{"formula": "NbHfO4", "sg": "P-4m2, tetragonal", "case": "-4.5% uniaxial strain along [100]", "xc": "DFT (PBE)", "average DOS within approximately ±0.2 eV of the Fermi level [states/eV per atom]": 0.687}
{"formula": "PtMnGeSi", "sg": "P21, monoclinic", "xc": "DFT (PBEsol)", "average DOS within approximately ±0.2 eV of the Fermi level [states/eV per atom]": 0.369, "spin polarization near the Fermi level [%]": -14.07, "maximum site-projected spin moment [Bohr magnetons]": 1.299}
{"formula": "Pd2Si", "sg": "P63/mmc, hexagonal", "case": "at 1.5 GPa", "xc": "r2SCAN meta-GGA", "average DOS within approximately ±0.2 eV of the Fermi level [states/eV per atom]": 0.418}
{"formula": "Gd3AlB", "sg": "Pm-3m", "case": "on the lattice of Gd3AlC", "xc": "DFT (PBE)", "average DOS within approximately ±0.2 eV of the Fermi level [states/eV per atom]": 1.014, "spin polarization near the Fermi level [%]": -62.26, "maximum site-projected spin moment [Bohr magnetons]": 6.850}
{"formula": "V3Te4", "sg": "C2/m, monoclinic", "case": "on the lattice of V3Se4", "xc": "DFT-LDA", "average DOS within approximately ±0.2 eV of the Fermi level [states/eV per atom]": 0.716}
{"formula": "CuGaRbN2", "sg": "P-4m2, tetragonal", "case": "+1% uniaxial strain along [001]", "xc": "DFT-LDA", "average DOS within approximately ±0.2 eV of the Fermi level [states/eV per atom]": 0.780, "strain-induced change in total energy [meV per atom]": 0.294}
{"formula": "Co2FeAl", "sg": "Fm-3m", "xc": "PW91", "remark": "doubtful", "average DOS within approximately ±0.2 eV of the Fermi level [states/eV per atom]": 0.262, "spin polarization near the Fermi level [%]": 61.12}
{"formula": "Sn2Si3", "sg": "Imm2", "case": "+2.25% shear strain between [100] and [001]", "xc": "PBE+D3(BJ)", "average DOS within approximately ±0.2 eV of the Fermi level [states/eV per atom]": 0.064}
{"formula": "HfZrN2", "sg": "P-6m2, hexagonal", "case": "on the lattice of ZrTiN2", "xc": "r2SCAN+rVV10", "average DOS within approximately ±0.2 eV of the Fermi level [states/eV per atom]": 0.220}
{"formula": "Sn2NiAg5", "sg": "Pmm2, orthorhombic", "xc": "r2SCAN+rVV10", "average DOS within approximately ±0.2 eV of the Fermi level [states/eV per atom]": 0.325}
{"formula": "Cu2RhPt", "sg": "R3m, rhombohedral", "case": "on the lattice of PtNiCu2", "xc": "LAK", "average DOS within approximately ±0.2 eV of the Fermi level [states/eV per atom]": 0.939, "Fermi velocity averaged over the Fermi surface [10⁵ m/s]": 3.804}
{"formula": "Ni4FeMn3", "sg": "P4/mmm, tetragonal", "case": "-1% biaxial strain in the (001) plane", "xc": "DFT (PBEsol)", "average DOS within approximately ±0.2 eV of the Fermi level [states/eV per atom]": 0.825, "spin polarization near the Fermi level [%]": -35.40, "maximum site-projected spin moment [Bohr magnetons]": 3.381, "strain-induced change in total energy [meV per atom]": 0.490, "average in-plane stress (tensile positive) [GPa]": -0.523}
{"formula": "Ag2CuSn", "sg": "Pmm2", "case": "+1% uniaxial strain along [001]", "xc": "DFT (PBEsol)", "average DOS within approximately ±0.2 eV of the Fermi level [states/eV per atom]": 0.273, "strain-induced change in total energy [meV per atom]": 0.363, "applied uniaxial stress (σ > 0 for tension) [GPa]": 0.605}
{"formula": "NbTaAsN", "sg": "Pc, monoclinic", "xc": "DFT (PBE)", "average DOS within approximately ±0.2 eV of the Fermi level [states/eV per atom]": 0.229}
{"formula": "VZrS2Se2", "sg": "Pm, monoclinic", "xc": "PBE+D3(BJ)", "average DOS within approximately ±0.2 eV of the Fermi level [states/eV per atom]": 0.482, "spin polarization near the Fermi level [%]": 74.33, "maximum site-projected spin moment [Bohr magnetons]": 1.077}
{"formula": "Ni4SiGe3", "sg": "Pm, monoclinic", "case": "-1% biaxial strain in the (001) plane", "xc": "DFT (PBE)", "average DOS within approximately ±0.2 eV of the Fermi level [states/eV per atom]": 0.302, "average in-plane stress (tensile positive) [GPa]": -2.555}
{"formula": "nickeline (NiAs)", "sg": "P63/mmc, hexagonal", "case": "+2.25% uniaxial strain along [11-20]", "xc": "DFT-LDA", "average DOS within approximately ±0.2 eV of the Fermi level [states/eV per atom]": 0.627, "Fermi velocity averaged over the Fermi surface [10⁵ m/s]": 5.151, "strain-induced change in total energy [meV per atom]": 2.298, "applied uniaxial stress (σ > 0 for tension) [GPa]": 2.607}
{"formula": "MoP2", "sg": "C2/m", "xc": "DFT (PBEsol)", "average DOS within approximately ±0.2 eV of the Fermi level [states/eV per atom]": 0.221, "Drude plasma energy ħω_p averaged over directions [eV]": 2.505, "ρ0λ averaged over transport directions [10⁻¹⁶ Ω m²]": 34.85}
{"formula": "Ta6O", "sg": "C2/m, monoclinic", "case": "-3% biaxial strain in the (001) plane, other dimensions held", "xc": "DFT (PBE)", "average DOS within approximately ±0.2 eV of the Fermi level [states/eV per atom]": 0.511}
{"formula": "AgW3Ta", "sg": "Cm, monoclinic", "case": "at 7.5 GPa", "xc": "LDA (VWN)", "average DOS within approximately ±0.2 eV of the Fermi level [states/eV per atom]": 0.622}
{"formula": "cubic CoLaO3", "xc": "DFT (PBEsol)", "average DOS within approximately ±0.2 eV of the Fermi level [states/eV per atom]": 0.841, "spin polarization near the Fermi level [%]": -80.35}
{"formula": "Hg2SSe", "sg": "R-3m, rhombohedral", "xc": "DFT (PBEsol)", "average DOS within approximately ±0.2 eV of the Fermi level [states/eV per atom]": 0.463, "Fermi velocity averaged over the Fermi surface [10⁵ m/s]": 5.481}
{"formula": "SnBiF", "sg": "P3m1", "xc": "DFT-LDA", "average DOS within approximately ±0.2 eV of the Fermi level [states/eV per atom]": 0.549}
{"formula": "CrSe2", "sg": "P-3m1", "case": "+3% uniaxial strain along [11-20], other dimensions held", "xc": "rVV10", "average DOS within approximately ±0.2 eV of the Fermi level [states/eV per atom]": 0.624, "Fermi velocity averaged over the Fermi surface [10⁵ m/s]": 3.590, "spin polarization near the Fermi level [%]": 65.04, "maximum site-projected spin moment [Bohr magnetons]": 2.455, "strain-induced change in total energy [meV per atom]": 5.754, "applied uniaxial stress (σ > 0 for tension) [GPa]": 2.845}
{"formula": "Pd6AlBi", "sg": "P4/mmm", "xc": "DFT (PBEsol)", "remark": "doubtful", "average DOS within approximately ±0.2 eV of the Fermi level [states/eV per atom]": 0.314}
{"formula": "PbMg2P2", "sg": "P-4m2, tetragonal", "xc": "vdW-DF-cx", "average DOS within approximately ±0.2 eV of the Fermi level [states/eV per atom]": 0.431}
{"formula": "half-Heusler MnNiSb", "sg": "F-43m, cubic", "xc": "DFT (PBE)", "average DOS within approximately ±0.2 eV of the Fermi level [states/eV per atom]": 0.254, "Fermi velocity averaged over the Fermi surface [10⁵ m/s]": 7.875, "spin polarization near the Fermi level [%]": 94.44, "maximum site-projected spin moment [Bohr magnetons]": 3.687, "measured": "ordered moment 3.85 μB (half-Heusler, for Mn, spin moment only, XMCD sum rules)"}
{"formula": "SiGa", "sg": "I-4m2, tetragonal", "xc": "LAK", "average DOS within approximately ±0.2 eV of the Fermi level [states/eV per atom]": 0.403, "Fermi velocity averaged over the Fermi surface [10⁵ m/s]": 11.69}
{"formula": "Ca2FeTaO6", "sg": "P4/mmm", "xc": "DFT (PBE)", "average DOS within approximately ±0.2 eV of the Fermi level [states/eV per atom]": 0.279, "spin polarization near the Fermi level [%]": -51.52}
{"formula": "TiW2ZrSi4", "sg": "Pmm2, orthorhombic", "case": "at 4 GPa", "xc": "r2SCAN meta-GGA", "average DOS within approximately ±0.2 eV of the Fermi level [states/eV per atom]": 0.380}
{"formula": "GaMn3N", "sg": "Pm-3m, cubic", "case": "+5.4% shear strain between [110] and [001]", "xc": "DFT (PBE)", "average DOS within approximately ±0.2 eV of the Fermi level [states/eV per atom]": 0.727, "spin polarization near the Fermi level [%]": -28.76, "maximum site-projected spin moment [Bohr magnetons]": 1.076, "strain-induced change in total energy [meV per atom]": 11.19, "shear stress τ [GPa]": 6.161, "measured": "unstrained GaMn3N (cubic, Pm-3m): ordered moment 2.34 μB (for Mn, 4.2 K)"}
{"formula": "NiRu3", "sg": "P-6m2, hexagonal", "case": "+3% biaxial strain in the (0001) plane, other dimensions held", "xc": "WC", "average DOS within approximately ±0.2 eV of the Fermi level [states/eV per atom]": 1.047, "Fermi velocity averaged over the Fermi surface [10⁵ m/s]": 3.890, "strain-induced change in total energy [meV per atom]": 49.00, "average in-plane stress (tensile positive) [GPa]": 18.80}